DFT results

compound	symmetry	system	method	remark	result	experiment
Li₃Zn	Fm3̄m	Bi replacing Zn, 1/8 substitution	optB88-vdW	-	electronic DOS in a window of about ±0.4 eV centered on the Fermi energy 0.401 states/eV per atom	-
brucite MgH2O2	P-3m1	sheet, 2 layers	PBE+D3(BJ)	-	vertical height h between the lowest and highest atoms 8.647 angstrom; avg. interlayer spacing 4.621 angstrom	-
Hf₂S₃Se	P3m1	neutral Se monovacancy, supercell of 24 atoms	r2SCAN+D3(BJ)-ATM	-	theoretical largest E_g near the Fermi energy 1.121 eV; theoretical E_LUMO − E_HOMO 0.080 eV	-
TaAs	I41md	(100) surface, 6.8 Å film	DFT (LDA)	-	vacuum work function 5.0 eV	-
MoAl5	R-3c	neutral Al vacancy (next to 10 Al and 2 Mo), 48-atom cell, Mo-rich	DFT-PBE	doubtful	formation energy E_f 0.7 eV	-
InGaSTe	Pmn2₁	(100) facet, thickness t = 4.1 Å	MACE-MPA-0+D3(BJ) (machine-learned potential)	-	specific surface energy 0.2 J m-2	-
NaLiAsPN₄	I4̄	neutral O in an interstitial position, 32-atom cell, chemical potentials of the pure elements	SevenNet-0 (machine-learned potential)	-	formation energy E_f 0.8 eV	-
PtNi₃Al₄	Cmmm	(100) facet, thickness t = 8.7 Å	DFT-PBEsol	-	vacuum work function 4.3 eV	-
CdO	Fm-3m	(001) surface, 9.4 Å film	DFT-PBE	doubtful: it includes the strain energy of another functional's geometry	specific surface energy 0.5 J m-2	CdO (Fm-3m): mean surface energy 0.5 J/m² (rough surface enthalpy from heat of dissolution of powder, heat of solution calorimetry)
KTlTiF₆	P3m1	-	LAK	doubtful	electron effective mass m* 8.41 m_0	-
Nd2SbO2	I4/mmm	-	SevenNet-l3i5 (machine-learned potential)	-	volume per atom 22 Å^3/atom	-
Ca₂PbF₆	P3̄m1	(101̄0) facet, thickness t = 10.4 Å	PBE0@PBE	-	theoretical E_g^dir 6.921 eV	-